| formula | space group | method | remark | total magnetic moment per atom [μB/atom] |
|---|---|---|---|---|
| La3V2N6 | I4/mmm | r²SCAN | - | 0.00 |
| Sb4SiTe7 | P-3m1 | r2SCAN+D4 | - | 0.00 |
| Sc5Ge2Te2 | Cmce | r2SCAN+rVV10 | the magnetic order is undecided | 0.22 |
| AgZnInSe3 | C222_1 | HSE | - | 0.00 |
| Y3GaN2 | P63/mmc | r²SCAN | - | 0.00 |
| K2Mg6Pb3 | P-62m | r²SCAN | - | 0.00 |
| Fe4Al3Si | I4/mmm | r²SCAN | - | 0.00 |
| TlPb3Se4 | Cmmm | r2SCAN+rVV10 | - | 0.00 |